First-principles data

HSE06 hybrid DFT predicts that BaIr4Ge6 (001) (space group I-42m, No. 121) (13.4 Å thick film) has a near-Fermi-level density of states (DOS, window half-width ≈ 0.2 eV) of 0.221 states/eV per atom.
rVV10 gives a sheet of NiV2Se6 (space group C2/m) (1 layer) a near-Fermi-level density of states (DOS, window half-width ≈ 0.2 eV) of 0.329 states/eV per atom.
DFT-LDA gives In3NSb2 (space group I-4m2) a near-Fermi-level density of states (DOS, window half-width ≈ 0.2 eV) of 0.314 states/eV per atom.
optPBE-vdW predicts that Ta5Nb4Pd (101) (space group P4/mmm, No. 123) (12.8 Å thick film) has a near-Fermi-level density of states (DOS, window half-width ≈ 0.2 eV) of 1.017 states/eV per atom.
GGA-PBEsol gives Ba3Au2Ge4 (space group C2/m) a near-Fermi-level density of states (DOS, window half-width ≈ 0.2 eV) of 0.579 states/eV per atom, a Voigt–Reuss–Hill shear modulus of 29.12 GPa, a VRH Young's modulus of 73.75 GPa, a Poisson's ratio νH in the Hill approximation of 0.266, a vL (polycrystal) of 3.510 km s⁻¹ and a polycrystalline transverse sound velocity of 1.981 km s⁻¹.
mBEEF gives Ti4RuAg (110) (space group P4/mmm, No. 123) (6.4 Å thick film) a near-Fermi-level density of states (DOS, window half-width ≈ 0.2 eV) of 1.265 states/eV per atom.
r2SCAN meta-GGA predicts that YPd2Au8 (100) (space group C2/m, No. 12) (14.4 Å thick film) has a near-Fermi-level density of states (DOS, window half-width ≈ 0.2 eV) of 0.341 states/eV per atom.
DFT-LDA gives BaCuSn (110) (space group C2/m, No. 12) (8.3 Å thick film) a near-Fermi-level density of states (DOS, window half-width ≈ 0.2 eV) of 0.803 states/eV per atom.